Relaxed structures from a DFT study of the Ga vacancy at the perfect basal screw dislocation in GaN (P63mc)

They can include metastable forms and reference structures, such as a clean host or a free molecule. Learned potentials proposed many of the starting structures, and made any amorphous part.

The defect in the dipole's cell (Ga287N288, charge -2), relaxed in r2SCAN:
575
Lattice="16.6421 -15.5336 1.5917 16.5744 15.5336 -1.592 0 0 12.7345" pbc="T T T"
Ga 10.368 8.065 -0.569
Ga 21.434 8.083 -0.587
N 21.437 10.038 -0.529
Ga 12.215 5.493 -0.411
Ga 17.729 5.515 -0.387
N 12.21 7.44 -0.446
N 17.732 7.464 -0.445
Ga 15.893 8.095 -0.404
N 15.898 10.044 -0.376
Ga 12.213 10.665 -0.421
Ga 17.736 10.685 -0.4
N 15.895 4.869 -0.344
N 17.734 12.635 -0.309
Ga 15.895 13.271 -0.253
N 12.199 2.26 -0.201
N 17.713 2.282 -0.235
Ga 15.881 2.919 -0.198
Ga 17.748 0.336 0.029
N 15.921 -0.314 0.09
Ga 12.235 0.316 0.16
N 3.862 2.279 0.226
Ga 29.737 2.912 0.21
N 17.771 -2.893 0.311
Ga 15.931 -2.264 0.277
N 26.013 2.237 0.35
N 12.242 -2.92 0.37
Ga 21.496 -2.251 0.434
N 10.428 -0.326 0.36
Ga 10.41 -2.27 0.51
N 10.401 -5.504 0.617
Ga 7.606 2.905 0.579
N 7.608 4.854 0.644
Ga 26.043 5.486 0.557
Ga 23.317 -4.828 0.786
Ga 24.203 2.889 0.754
N 24.206 4.844 0.807
Ga 24.199 8.084 0.796
Ga 6.7 -4.85 0.893
N 6.689 -2.896 0.94
N 23.312 -2.873 0.874
N 27.025 -5.528 1.043
Ga 9.437 5.487 0.992
N 9.427 7.439 1.006
N 20.493 7.475 1.021
Ga 20.486 5.532 1.082
Ga 18.655 8.102 1.139
Ga 20.504 10.68 1.083
Ga 4.856 -2.27 1.165
Ga 27.03 -2.28 1.226
N 9.389 2.244 1.242
N 20.454 2.301 1.211
N 13.141 4.856 1.199
N 18.651 4.885 1.206
Ga 14.974 5.505 1.241
N 14.972 7.455 1.188
Ga 13.131 8.087 1.153
N 13.137 10.035 1.174
N 18.662 10.051 1.179
Ga 14.971 10.681 1.222
N 28.871 -2.923 1.294
Ga 6.644 0.354 1.316
Ga 18.627 2.935 1.334
N 14.973 12.63 1.326
Ga 18.661 13.271 1.288
N 4.841 -0.32 1.399
N 14.964 2.271 1.413
Ga 13.13 2.909 1.379
N 27.075 -0.335 1.461
N 32.54 -0.314 1.516
Ga 1.151 0.333 1.511
Ga 28.872 0.319 1.524
N 18.671 -0.305 1.644
Ga 20.472 0.371 1.581
N 15.005 -13.256 1.746
Ga 15.006 0.324 1.673
Ga 18.684 -12.604 1.773
N 13.18 -0.322 1.762
N 28.819 2.272 1.797
N 18.699 -10.652 1.927
Ga 15.008 -10.027 1.921
N 15.01 -2.904 1.887
Ga 13.171 -2.271 1.932
Ga 18.704 -2.254 1.894
Ga 9.44 0.315 1.943
Ga 4.795 2.932 1.858
Ga 26.978 2.91 1.929
N 13.174 -10.67 1.969
Ga 20.535 -10.006 2.023
N 15.006 -8.076 1.989
Ga 13.163 -7.448 2.039
Ga 18.697 -7.423 2.023
N 18.704 -5.472 2.007
Ga 15.009 -4.854 1.981
N 20.545 -2.869 2.038
N 6.587 2.242 2.042
N 20.535 -8.057 2.129
N 13.171 -5.498 2.051
Ga 20.548 -4.825 2.106
N 9.461 -2.907 2.14
N 26.99 4.863 2.114
N 9.462 -8.09 2.187
Ga 9.47 -4.857 2.22
Ga 6.659 5.494 2.227
Ga 24.233 -7.432 2.374
N 24.242 -5.475 2.401
N 23.191 2.35 2.408
Ga 23.273 5.511 2.418
N 23.264 7.465 2.402
N 7.633 -5.494 2.458
Ga 7.639 -2.257 2.522
Ga 26.097 -4.878 2.626
Ga 24.294 -2.266 2.553
N 10.382 4.846 2.616
Ga 10.365 8.075 2.615
Ga 21.429 8.099 2.601
N 7.688 -0.317 2.747
N 21.417 4.917 2.667
N 12.207 7.443 2.735
N 17.733 7.465 2.739
N 21.434 10.05 2.656
N 26.116 -2.952 2.777
N 3.921 -2.901 2.755
N 24.501 -0.441 2.845
Ga 10.37 2.902 2.83
Ga 21.376 2.984 2.76
N 15.896 4.868 2.84
Ga 12.213 5.495 2.77
Ga 17.731 5.515 2.802
Ga 15.893 8.096 2.779
N 15.9 10.045 2.805
Ga 12.205 10.675 2.765
Ga 17.737 10.686 2.784
Ga 29.772 -2.268 2.915
N 17.737 12.635 2.873
Ga 15.899 13.271 2.927
Ga 3.905 0.344 3.041
N 12.197 2.259 2.977
N 17.717 2.282 2.956
Ga 15.886 2.917 2.988
N 2.083 -0.313 3.071
N 29.782 -0.318 3.113
Ga 26.145 0.343 3.115
Ga 31.609 0.327 3.129
Ga 23.06 0.562 3.064
Ga 17.781 0.338 3.238
N 17.759 -13.253 3.34
N 15.942 -0.31 3.281
N 21.39 -0.286 3.25
Ga 12.234 0.315 3.335
Ga 15.925 -12.614 3.351
N 3.86 2.279 3.408
Ga 29.744 2.915 3.397
N 15.935 -10.662 3.502
Ga 17.771 -10.017 3.522
N 12.243 -2.917 3.547
N 17.773 -2.887 3.497
Ga 15.934 -2.261 3.461
N 10.426 -0.326 3.539
N 26.042 2.291 3.526
N 21.461 -10.652 3.614
Ga 12.247 -10.033 3.58
N 12.239 -8.08 3.638
N 17.77 -8.067 3.604
Ga 15.93 -7.436 3.581
N 15.936 -5.486 3.575
Ga 12.242 -4.864 3.647
Ga 17.775 -4.839 3.586
Ga 21.496 -2.235 3.647
Ga 21.468 -7.419 3.739
N 21.479 -5.463 3.723
Ga 10.41 -2.27 3.691
Ga 26.064 5.518 3.739
Ga 10.398 -7.443 3.764
N 10.403 -5.492 3.798
Ga 7.606 2.903 3.762
N 7.607 4.852 3.826
N 23.297 -8.088 3.932
Ga 23.318 -4.808 3.994
Ga 24.221 2.971 3.95
N 24.233 4.923 3.973
Ga 24.202 8.086 3.987
Ga 6.7 -4.849 4.077
N 6.689 -2.894 4.123
N 23.307 -2.846 4.127
N 27.017 -5.514 4.231
Ga 9.439 5.48 4.173
N 9.431 7.428 4.186
N 20.494 7.477 4.207
Ga 4.855 -2.271 4.348
Ga 20.491 5.529 4.278
Ga 13.132 8.086 4.333
Ga 18.657 8.103 4.324
Ga 20.504 10.682 4.27
Ga 27 -2.263 4.421
N 9.39 2.244 4.424
N 20.459 2.286 4.396
N 13.138 4.857 4.38
N 18.653 4.881 4.392
Ga 14.971 5.505 4.421
N 14.972 7.455 4.37
N 13.142 10.034 4.35
N 18.662 10.052 4.362
Ga 14.976 10.68 4.403
N 28.849 -2.91 4.486
Ga 6.643 0.352 4.499
Ga 18.644 2.926 4.526
N 14.984 12.627 4.506
Ga 18.662 13.271 4.472
N 4.839 -0.32 4.58
N 14.953 2.271 4.591
Ga 13.123 2.91 4.558
N 27.032 -0.314 4.712
N 32.549 -0.314 4.692
Ga 1.157 0.334 4.69
Ga 28.859 0.322 4.74
Ga 14.984 0.324 4.842
N 15.008 -13.256 4.931
N 13.164 -0.324 4.938
N 18.72 -0.294 4.863
Ga 20.588 0.365 4.902
Ga 18.68 -12.606 4.954
N 28.83 2.275 4.986
Ga 4.794 2.93 5.041
N 18.694 -10.656 5.108
Ga 15.01 -10.027 5.105
N 15.002 -2.909 5.063
Ga 13.166 -2.272 5.112
Ga 18.7 -2.245 5.085
Ga 9.44 0.314 5.124
Ga 26.994 2.92 5.113
N 13.176 -10.668 5.154
Ga 20.531 -10.015 5.203
N 15.007 -8.076 5.171
Ga 13.165 -7.445 5.224
Ga 18.694 -7.43 5.204
N 13.169 -5.496 5.235
N 18.698 -5.48 5.187
Ga 15.006 -4.857 5.162
N 20.528 -2.874 5.227
N 6.587 2.241 5.226
N 20.53 -8.07 5.304
Ga 20.538 -4.83 5.292
N 9.462 -2.906 5.323
N 26.994 4.871 5.302
N 9.474 -8.064 5.37
Ga 9.471 -4.857 5.406
Ga 6.66 5.488 5.411
Ga 24.237 -7.457 5.55
N 23.241 2.365 5.469
N 7.633 -5.49 5.644
N 24.249 -5.512 5.571
Ga 23.278 5.486 5.608
N 23.267 7.454 5.593
Ga 7.639 -2.258 5.706
Ga 26.079 -4.861 5.811
N 10.383 4.843 5.8
Ga 10.367 8.068 5.79
Ga 21.433 8.092 5.787
N 21.435 10.046 5.841
N 3.923 -2.9 5.94
Ga 24.254 -2.175 5.853
N 7.688 -0.317 5.93
Ga 21.471 2.929 5.9
N 21.421 4.899 5.851
N 12.21 7.441 5.917
N 17.732 7.465 5.921
Ga 12.217 10.664 5.944
N 26.08 -2.919 5.977
Ga 10.369 2.899 6.014
N 15.889 4.871 6.022
Ga 12.213 5.493 5.953
Ga 17.726 5.516 5.979
Ga 15.893 8.094 5.962
N 15.901 10.043 5.988
Ga 17.739 10.684 5.968
Ga 29.786 -2.267 6.095
N 17.691 2.281 6.13
N 17.741 12.634 6.057
Ga 15.904 13.27 6.111
Ga 3.907 0.343 6.225
N 12.197 2.258 6.161
Ga 15.869 2.921 6.166
N 2.085 -0.313 6.254
N 29.822 -0.32 6.288
Ga 31.634 0.329 6.307
N 15.891 -0.32 6.448
Ga 17.708 0.335 6.385
Ga 26.162 0.348 6.38
N 17.761 -13.253 6.525
Ga 15.928 -12.613 6.536
Ga 12.231 0.313 6.518
Ga 15.919 -2.268 6.641
N 21.464 -0.304 6.604
N 3.861 2.278 6.593
Ga 29.748 2.918 6.587
N 15.935 -10.662 6.686
Ga 17.771 -10.02 6.706
N 12.243 -2.918 6.731
N 17.752 -2.907 6.67
N 10.424 -0.327 6.723
N 26.074 2.286 6.71
N 21.458 -10.654 6.798
Ga 12.25 -10.03 6.768
N 12.242 -8.078 6.823
N 17.768 -8.071 6.787
Ga 15.927 -7.441 6.765
N 15.927 -5.492 6.759
Ga 12.242 -4.865 6.832
Ga 17.766 -4.853 6.765
Ga 21.455 -2.247 6.845
N 24.474 -0.401 6.831
Ga 21.455 -7.449 6.918
N 21.451 -5.508 6.901
Ga 10.409 -2.271 6.875
Ga 7.606 2.901 6.947
Ga 26.051 5.485 6.931
Ga 10.4 -7.445 6.956
N 10.403 -5.493 6.987
Ga 24.21 2.869 6.998
N 7.608 4.85 7.011
N 23.296 -8.095 7.116
Ga 23.292 -4.897 7.142
N 24.227 4.854 7.168
Ga 24.202 8.077 7.172
Ga 6.701 -4.851 7.263
N 23.237 -2.989 7.26
N 6.69 -2.895 7.308
N 27.025 -5.522 7.396
Ga 9.441 5.479 7.357
Ga 20.492 5.511 7.443
N 9.435 7.427 7.368
N 20.494 7.464 7.391
Ga 4.856 -2.271 7.533
Ga 13.132 8.081 7.517
Ga 18.658 8.097 7.507
N 13.144 10.027 7.535
N 18.663 10.047 7.546
Ga 20.505 10.679 7.454
Ga 27.047 -2.267 7.602
N 9.391 2.243 7.609
N 20.415 2.273 7.551
N 13.137 4.855 7.564
N 18.644 4.888 7.573
Ga 14.97 5.505 7.606
N 14.974 7.453 7.554
Ga 14.978 10.676 7.587
N 28.88 -2.928 7.663
Ga 6.644 0.351 7.683
Ga 13.121 2.908 7.743
Ga 18.617 2.94 7.688
N 14.992 12.623 7.69
Ga 18.663 13.27 7.657
N 4.839 -0.32 7.765
N 14.952 2.27 7.778
N 27.172 -0.338 7.874
N 32.559 -0.315 7.878
Ga 1.164 0.334 7.876
Ga 28.931 0.327 7.921
N 18.54 -0.339 8.024
Ga 14.977 0.321 8.03
Ga 20.305 0.332 7.981
Ga 22.896 0.367 8.032
N 15.014 -13.255 8.118
Ga 18.681 -12.607 8.138
N 13.158 -0.326 8.125
N 28.836 2.277 8.178
Ga 4.795 2.929 8.226
N 13.177 -10.667 8.342
N 18.693 -10.657 8.294
Ga 15.011 -10.028 8.292
Ga 15.004 -4.86 8.348
N 14.999 -2.911 8.252
Ga 13.162 -2.274 8.299
Ga 18.662 -2.283 8.266
Ga 9.441 0.313 8.309
Ga 26.98 2.89 8.312
Ga 20.531 -10.02 8.391
N 15.007 -8.078 8.358
Ga 13.164 -7.449 8.412
Ga 18.689 -7.436 8.39
N 13.167 -5.5 8.422
N 18.684 -5.491 8.374
N 20.489 -2.917 8.41
N 24.494 -0.562 8.445
N 6.588 2.24 8.411
N 20.527 -8.076 8.498
Ga 20.528 -4.853 8.472
N 9.462 -2.909 8.509
N 26.987 4.841 8.499
N 9.469 -8.088 8.557
Ga 9.47 -4.86 8.593
N 23.182 2.233 8.61
Ga 6.661 5.488 8.597
Ga 24.238 -7.462 8.738
N 7.633 -5.497 8.83
N 24.252 -5.514 8.756
Ga 23.277 5.464 8.776
N 23.266 7.432 8.776
Ga 24.27 -2.411 8.85
Ga 7.639 -2.259 8.89
Ga 26.107 -4.905 8.991
N 10.382 4.844 8.986
N 21.422 4.869 9.025
Ga 10.371 8.057 8.98
Ga 21.434 8.085 8.966
N 21.436 10.04 9.024
N 26.123 -2.977 9.142
N 3.924 -2.902 9.125
N 7.688 -0.318 9.115
Ga 21.392 2.915 9.067
Ga 12.215 5.49 9.139
N 12.214 7.436 9.103
N 17.731 7.465 9.106
Ga 15.892 8.094 9.147
Ga 12.219 10.658 9.128
Ga 10.369 2.9 9.2
N 15.889 4.87 9.207
Ga 17.725 5.516 9.164
N 15.901 10.042 9.174
Ga 17.739 10.682 9.152
N 17.741 12.632 9.242
Ga 29.796 -2.274 9.277
N 12.197 2.259 9.348
N 17.696 2.28 9.316
Ga 15.904 13.268 9.297
N 2.087 -0.314 9.442
Ga 26.08 0.242 9.426
Ga 3.908 0.343 9.411
Ga 15.87 2.921 9.352
N 21.434 -0.301 9.508
N 29.849 -0.329 9.481
Ga 31.649 0.328 9.498
Ga 17.685 0.335 9.6
N 17.764 -13.253 9.711
Ga 15.932 -12.612 9.723
N 15.876 -0.321 9.65
Ga 12.231 0.314 9.706
Ga 15.912 -2.27 9.833
N 3.863 2.278 9.779
Ga 29.749 2.915 9.774
N 15.936 -10.662 9.873
Ga 17.772 -10.02 9.893
N 15.925 -5.493 9.946
N 12.241 -2.921 9.919
N 17.745 -2.906 9.872
N 10.424 -0.327 9.909
N 25.996 2.192 9.88
N 21.46 -10.655 9.985
Ga 12.243 -10.041 9.956
N 12.237 -8.088 10.009
N 17.768 -8.071 9.977
Ga 15.927 -7.441 9.952
Ga 12.239 -4.869 10.018
Ga 17.764 -4.853 9.955
Ga 21.48 -2.219 9.963
Ga 10.392 -7.459 10.141
Ga 21.463 -7.44 10.104
N 21.468 -5.494 10.084
Ga 10.409 -2.271 10.06
Ga 7.607 2.903 10.132
Ga 26.025 5.459 10.11
N 10.401 -5.504 10.172
Ga 24.156 2.781 10.208
N 7.608 4.852 10.197
N 23.299 -8.095 10.304
Ga 23.304 -4.861 10.329
N 24.194 4.775 10.34
Ga 6.7 -4.852 10.446
N 23.286 -2.909 10.41
Ga 24.197 8.075 10.351
N 6.69 -2.897 10.493
Ga 9.439 5.481 10.543
N 27.032 -5.537 10.591
Ga 20.492 5.512 10.618
N 9.43 7.43 10.556
N 20.495 7.461 10.569
Ga 20.505 10.677 10.636
Ga 4.856 -2.272 10.717
N 20.45 2.293 10.737
N 14.973 7.453 10.74
Ga 13.132 8.081 10.703
Ga 18.658 8.097 10.69
N 13.143 10.027 10.723
N 18.663 10.047 10.731
N 28.882 -2.933 10.842
Ga 27.044 -2.293 10.773
N 9.391 2.244 10.795
N 13.139 4.855 10.75
N 18.649 4.882 10.754
Ga 14.972 5.504 10.792
Ga 14.975 10.678 10.772
Ga 18.662 13.269 10.842
Ga 6.645 0.352 10.868
Ga 13.124 2.909 10.93
Ga 18.626 2.932 10.872
N 14.983 12.626 10.874
N 27.095 -0.354 10.98
N 4.84 -0.321 10.951
Ga 20.474 0.352 11.037
N 14.955 2.272 10.966
N 32.562 -0.317 11.071
Ga 1.165 0.334 11.064
Ga 28.882 0.312 11.065
N 18.658 -0.308 11.182
Ga 14.975 0.324 11.228
N 15.016 -13.255 11.305
Ga 18.684 -12.605 11.324
N 13.159 -0.325 11.316
N 28.805 2.266 11.347
N 14.998 -2.91 11.443
Ga 18.698 -2.259 11.438
Ga 4.796 2.933 11.41
N 13.178 -10.67 11.529
N 18.697 -10.655 11.479
Ga 15.011 -10.028 11.477
N 15.006 -8.077 11.544
Ga 15.003 -4.859 11.535
Ga 13.162 -2.274 11.486
Ga 9.443 0.315 11.495
Ga 26.946 2.872 11.476
Ga 20.534 -10.013 11.576
Ga 13.161 -7.453 11.595
Ga 18.696 -7.429 11.574
N 13.167 -5.502 11.606
N 18.7 -5.48 11.557
Ga 20.542 -4.831 11.648
N 20.536 -2.879 11.574
N 6.587 2.241 11.595
N 9.456 -8.11 11.741
N 20.533 -8.066 11.682
N 9.462 -2.909 11.693
N 26.973 4.831 11.67
Ga 9.469 -4.86 11.774
Ga 6.661 5.498 11.781
Ga 24.237 -7.447 11.922
N 24.248 -5.495 11.941
N 24.53 -0.45 11.939
N 23.173 2.324 11.94
N 7.632 -5.5 12.012
Ga 24.304 -2.302 12.037
Ga 23.273 5.459 11.957
N 23.269 7.426 11.954
Ga 7.64 -2.258 12.074
Ga 26.102 -4.893 12.174
Ga 23.04 0.464 12.25
N 10.382 4.848 12.171
N 21.411 4.899 12.214
N 26.126 -2.967 12.324
N 3.922 -2.904 12.309
N 7.691 -0.317 12.299
Ga 21.359 2.966 12.289
Ga 10.371 2.903 12.385
Ga 29.785 -2.272 12.46
N 2.086 -0.315 12.629
N 29.805 -0.323 12.648
Ga 3.907 0.344 12.595
Ga 26.115 0.281 12.625
N 21.394 -0.299 12.744
Ga 31.622 0.327 12.674
N 17.766 -13.253 12.895
Ga 15.933 -12.611 12.907
N 15.94 -10.661 13.056
Ga 12.233 -10.045 13.133
Ga 17.774 -10.015 13.076
Ga 15.93 -7.437 13.134
N 15.935 -5.487 13.129
Ga 17.775 -4.843 13.136
N 21.462 -10.65 13.169
N 12.232 -8.09 13.191
N 17.772 -8.065 13.159
Ga 12.239 -4.868 13.2
Ga 10.39 -7.458 13.316
Ga 21.467 -7.422 13.288
N 21.476 -5.468 13.268
N 23.3 -8.082 13.488
